First-principles data

r2SCAN predicts that a random alloy of Co0.5Mn0.5Si (space group P213) has a formation energy of -0.38 eV per atom.
r²SCAN with HSE06 band edges gives interstitial Pr in PrBO3 (space group Pnma) (in the growth that favours it most) a formation energy with Fermi level in mid gap of 4.39 eV.
r²SCAN+rVV10 predicts that Hg and Tl on each other's sites in Tl10Hg3Cl16 (space group I4/m) (charge: 0) has an energy to exchange two nearby atoms of 1.52 eV.
HSE06 predicts that the (1 0 -1) surface of monoclinic Ba2MgO3 (space group #15) (BaMg termination above BaO2, from the bulk band edges) has an ionization energy of 4.36 eV.
r²SCAN with HSE06 band edges gives Ru on Ta's site in B-Ta2O5 (space group C2/c) (remark: further charges may be stable) a unpaired electrons (charge -3) of 0.00.
r2SCAN predicts that CaPd2P2 (space group I4/mmm) has a volume of 16.6 Å³ per atom.
HSE06 predicts that a sulfur dopant on a phosphorus site (SP) in tetragonal Ca4AsPO (space group #107) has a transition level above valence band (+1/0) of 2.03 eV and a transition level below conduction band (+1/0) of 0.00 eV.
r²SCAN+U gives the (01-12) surface of rhombohedral AgCoF3 (space group #167) (F termination above Co, from the bulk band edges) an electron affinity of 4.08 eV.
r²SCAN with HSE06 band edges predicts that Nb on W's site in wolframite-type MgWO4 (space group P2/c) has a transition level above valence band (0/-1) of 1.15 eV and a transition level below conduction band (0/-1) of 3.70 eV.
r2SCAN predicts that As on Si's site next to interstitial F in zinc-blende SiGe (space group F-43m) (an ordered alloy) (remark: As_Si–F_i(+2) can rearrange into a lower defect; F_i(+1) can rearrange into a lower defect; F_i can rearrange into a lower defect) has a binding energy (positive if they attract) (As_Si(+1) + F_i(+1) → As_Si–F_i(+2)) of -0.30 eV.
r2SCAN predicts that a randomly mixed alloy of Ni0.125Mg0.875S (space group #225) has a mean nearest neighbour distances (Mg–S) of 2.59 Å and a mean nearest neighbour distances (Ni–S) of 2.51 Å.
r²SCAN with HSE06 band edges predicts that a vacant antimony site (VSb) in half-Heusler YPtSb (remark: further charges may be stable) has a unpaired electrons (charge +1) of 0.00, a unpaired electrons (charge 0) of 1 and a unpaired electrons (charge -1) of 2.